DFT results

When ThIn3 in Pm-3m is calculated with DFT-r2SCAN, the second-order elastic constant C11 is 108 GPa, the second-order elastic constant C12 is 53.6 GPa and the second-order elastic constant C44 is 41.6 GPa.
When Ba3Sr2InAl5 intermetallic in P-6m2, #187 is calculated with DFT-r2SCAN, the second-order elastic constant C11 is 59.2 GPa, the second-order elastic constant C12 is 18.8 GPa, the second-order elastic constant C13 is 16.6 GPa, the second-order elastic constant C33 is 57.5 GPa and the second-order elastic constant C44 is 17.4 GPa.
When BaNi2Al5 in Immm is calculated with DFT-r2SCAN, the second-order elastic constant C44 is 48.6 GPa, the second-order elastic constant C55 is 56.9 GPa and the second-order elastic constant C66 is 79.5 GPa.
When KPrGeSe4 in P2_1, #4 is calculated with r2SCAN+rVV10, the second-order elastic constant C11 is 59.9 GPa, the second-order elastic constant C12 is 14.5 GPa, the second-order elastic constant C13 is 12.5 GPa, the second-order elastic constant C22 is 54.7 GPa, the second-order elastic constant C23 is 10.3 GPa and the second-order elastic constant C33 is 35.7 GPa.
When P2N7H12Br in P-1, #2 is calculated with r2SCAN+rVV10, the second-order elastic constant C44 is 7.2 GPa, the second-order elastic constant C55 is 12.4 GPa, the second-order elastic constant C66 is 9.2 GPa, the second-order elastic constant C14 is 0.7 GPa, the second-order elastic constant C15 is 2.7 GPa and the second-order elastic constant C16 is 1.8 GPa.
We ran DFT-r2SCAN on Y3AgIn2 intermetallic in P4/mmm, #123 and found that its second-order elastic constant C11 is 91.5 GPa, its second-order elastic constant C12 is 47.1 GPa, its second-order elastic constant C13 is 55.2 GPa, its second-order elastic constant C33 is 91.3 GPa, its second-order elastic constant C44 is 45.0 GPa and its second-order elastic constant C66 is 42.1 GPa.
When telluronevskite (Bi3TeSe2) is calculated with r2SCAN+rVV10, the second-order elastic constant C11 is 78.2 GPa, the second-order elastic constant C12 is 24.9 GPa, the second-order elastic constant C13 is 22.8 GPa, the second-order elastic constant C33 is 35.9 GPa, the second-order elastic constant C44 is 19.7 GPa and the second-order elastic constant C14 is 10.9 GPa.
We ran DFT-r2SCAN on Sc3AuAl2 in P4/mmm and found that its second-order elastic constant C11 is 113 GPa, its second-order elastic constant C12 is 88.4 GPa, its second-order elastic constant C13 is 74.5 GPa, its second-order elastic constant C33 is 116 GPa, its second-order elastic constant C44 is 72.3 GPa and its second-order elastic constant C66 is 71.3 GPa.